## HgB2TiO6 (R-3), -0.75% biaxial strain in the (0001) plane
DFT (PBEsol) results
lattice parameter along the a axis: 4.807 Å
lattice parameter c: 15.52 Å
mass density: 5.873 g/cc
average nearest-neighbour interatomic distance: 1.535 Å
minimum first-shell distance around B: 1.377 Å
longest B–X distance (X = first-shell neighbor): 1.377 Å

## Cu2AlSb (Pmn2_1)
MACE-MPA-0 (machine-learned potential) results
atomic volume: 17.1 Å^3/atom

## NiAs-type CrSb (P63/mmc), started as P63/mmc
PW91 results
net magnetization: 1.40 μ_B/atom

## GeS2 (I-42d), +3% uniaxial strain along [110], other dimensions held
DFT (PBE) results
average nearest-neighbour interatomic distance: 2.254 Å
minimum first-shell distance around Ge: 2.254 Å
longest Ge–X distance (X = first-shell neighbor): 2.256 Å